Computed values

Within WC, CsRbSe (P4<sub>2</sub>/mmc) is found to have a theoretical smallest direct gap of 1.851 eV.